crystal	space group	case	theory	remark	result
Mg3Pt2Cd2	R-3m, No. 166	-	PET-OMat-S (machine-learned potential)	-	elastic constant C44 18.23 GPa; VRH Poisson's ratio 0.414; polycrystalline longitudinal elastic wave velocity vl 3.426 km s⁻¹; isotropic aggregate VS 1.315 km s⁻¹; θD from the mean sound velocity 164.7 K
PtInPb	P4/nmm, No. 129	-	PET-OMat-S (machine-learned potential)	-	elastic constant C44 15.15 GPa; VRH Poisson's ratio 0.378; polycrystalline longitudinal elastic wave velocity vl 2.873 km s⁻¹; isotropic aggregate VS 1.272 km s⁻¹; θD from the mean sound velocity 147.0 K
Hf3PbC2	P6_3/mmc, No. 194	-	PET-MAD-S 1.6 (machine-learned potential)	-	elastic constant C44 96.89 GPa; VRH Poisson's ratio 0.222; polycrystalline longitudinal elastic wave velocity vl 4.643 km s⁻¹; isotropic aggregate VS 2.775 km s⁻¹; θD from the mean sound velocity 362.8 K
Co4ZnGaN2	P-6m2	-	PET-OMat-S (machine-learned potential)	-	elastic constant C44 71.89 GPa; VRH Poisson's ratio 0.340; polycrystalline longitudinal elastic wave velocity vl 5.870 km s⁻¹; isotropic aggregate VS 2.892 km s⁻¹; θD from the mean sound velocity 442.9 K
zirconium diselenide	R-3m, No. 166	-	PET-OMat-S+D3(BJ) (machine-learned potential)	-	elastic constant C44 7.50 GPa; VRH Poisson's ratio 0.278
ordered Sr0.5Ca0.5WO4	I-4, No. 82	-	PET-MAD-S 1.6 (machine-learned potential)	-	elastic constant C44 33.61 GPa; VRH Poisson's ratio 0.308; polycrystalline longitudinal elastic wave velocity vl 4.580 km s⁻¹; isotropic aggregate VS 2.411 km s⁻¹; θD from the mean sound velocity 334.3 K
Ta2Mn3Al	P4/mmm, No. 123	-	PET-OMat-S (machine-learned potential)	-	elastic constant C44 81.36 GPa; VRH Poisson's ratio 0.289; polycrystalline longitudinal elastic wave velocity vl 5.240 km s⁻¹; isotropic aggregate VS 2.856 km s⁻¹; θD from the mean sound velocity 395.1 K
ordered In2.5Al0.5N2As	P3m1, No. 156	-	PET-OMAD-S (machine-learned potential)	-	elastic constant C44 16.09 GPa; VRH Poisson's ratio 0.397; empirically estimated Vickers hardness 3.096 GPa; polycrystalline longitudinal elastic wave velocity vl 4.405 km s⁻¹; isotropic aggregate VS 1.823 km s⁻¹; θD from the mean sound velocity 233.9 K
TaCoSi	R-3m	-	PBEsol	-	elastic constant C44 94.90 GPa; VRH Poisson's ratio 0.305; polycrystalline longitudinal elastic wave velocity vl 5.618 km s⁻¹; isotropic aggregate VS 2.978 km s⁻¹; θD from the mean sound velocity 402.5 K
ordered Mg0.5Hg0.5Se	P-4m2, No. 115	-	PET-OMat-S (machine-learned potential)	-	elastic constant C44 22.05 GPa; VRH Poisson's ratio 0.341; polycrystalline longitudinal elastic wave velocity vl 3.376 km s⁻¹; isotropic aggregate VS 1.659 km s⁻¹; θD from the mean sound velocity 180.8 K
In3Cu2Co2Sb3	P3m1, No. 156	-	PET-OMat-S (machine-learned potential)	-	elastic constant C44 38.33 GPa; VRH Poisson's ratio 0.330; polycrystalline longitudinal elastic wave velocity vl 3.719 km s⁻¹; isotropic aggregate VS 1.875 km s⁻¹; θD from the mean sound velocity 230.9 K
Co2PtAl3	P3m1	-	EAM (force field)	doubtful: it relaxed to a cell whose proportions differ from the given one's by over 8%	elastic constant C44 39.36 GPa; VRH Poisson's ratio 0.321; polycrystalline longitudinal elastic wave velocity vl 4.571 km s⁻¹; isotropic aggregate VS 2.350 km s⁻¹; θD from the mean sound velocity 322.5 K
ScHfIn	P4/nmm	-	PET-MAD-S 1.6 (machine-learned potential)	-	elastic constant C44 22.84 GPa; VRH Poisson's ratio 0.304; polycrystalline longitudinal elastic wave velocity vl 3.721 km s⁻¹; isotropic aggregate VS 1.973 km s⁻¹; θD from the mean sound velocity 228.8 K
Nb7Mo	P4/mmm	-	GFN1-xTB (tight binding)	-	elastic constant C44 48.76 GPa; VRH Poisson's ratio 0.332; polycrystalline longitudinal elastic wave velocity vl 4.478 km s⁻¹; isotropic aggregate VS 2.244 km s⁻¹; θD from the mean sound velocity 283.0 K
silver cyanide	P6mm, No. 183	-	rev-vdW-DF2	-	elastic constant C44 -0.25 GPa; median of the optical transition energies 5.735 eV
Nb8Mn	I4/mmm, No. 139	-	GFN1-xTB (tight binding)	-	elastic constant C44 51.92 GPa; VRH Poisson's ratio 0.323; polycrystalline longitudinal elastic wave velocity vl 4.263 km s⁻¹; isotropic aggregate VS 2.180 km s⁻¹; θD from the mean sound velocity 277.0 K
Sr2CoAl	R3m	on the lattice of Sr2PdAl	PET-OMat-S (machine-learned potential)	-	elastic constant C44 1.22 GPa; VRH Poisson's ratio 0.235; polycrystalline longitudinal elastic wave velocity vl 1.998 km s⁻¹; isotropic aggregate VS 1.177 km s⁻¹; θD from the mean sound velocity 118.9 K
Na3LuCl6	R3	-	PET-OMat-S (machine-learned potential)	-	elastic constant C44 9.14 GPa; VRH Poisson's ratio 0.319; polycrystalline longitudinal elastic wave velocity vl 3.375 km s⁻¹; isotropic aggregate VS 1.742 km s⁻¹; θD from the mean sound velocity 194.7 K
Zn4GaAlO7	P6_3/mmc, No. 194	-	MACE-MPA-0 (machine-learned potential)	-	elastic constant C44 48.33 GPa; VRH Poisson's ratio 0.355; polycrystalline longitudinal elastic wave velocity vl 6.456 km s⁻¹; isotropic aggregate VS 3.064 km s⁻¹; θD from the mean sound velocity 455.9 K
magnesium antimonate	P-42_1m, No. 113	same cell size and shape as MgBi2O6	SevenNet-0 (machine-learned potential)	-	elastic constant C44 43.86 GPa; VRH Poisson's ratio 0.188; polycrystalline longitudinal elastic wave velocity vl 5.215 km s⁻¹; isotropic aggregate VS 3.232 km s⁻¹; θD from the mean sound velocity 442.9 K
CeYAg4In2	P4/mmm, No. 123	-	MACE-MPA-0 (machine-learned potential)	-	elastic constant C44 33.66 GPa; VRH Poisson's ratio 0.334; polycrystalline longitudinal elastic wave velocity vl 3.481 km s⁻¹; isotropic aggregate VS 1.736 km s⁻¹; θD from the mean sound velocity 205.9 K
La5KS8	I-4, No. 82	-	SevenNet-l3i5 (machine-learned potential)	-	elastic constant C44 27.92 GPa; VRH Poisson's ratio 0.303; polycrystalline longitudinal elastic wave velocity vl 4.630 km s⁻¹; isotropic aggregate VS 2.462 km s⁻¹; θD from the mean sound velocity 282.2 K
CaAg2S2	I4_1/amd, No. 141	-	SevenNet-0 (machine-learned potential)	-	elastic constant C44 14.85 GPa; VRH Poisson's ratio 0.340; polycrystalline longitudinal elastic wave velocity vl 3.745 km s⁻¹; isotropic aggregate VS 1.846 km s⁻¹; θD from the mean sound velocity 219.5 K
MgGeTe2	P4/mmm, No. 123	-	vdW-DF-cx	-	elastic constant C44 19.89 GPa; VRH Poisson's ratio 0.228; polycrystalline longitudinal elastic wave velocity vl 4.197 km s⁻¹; isotropic aggregate VS 2.492 km s⁻¹; θD from the mean sound velocity 274.3 K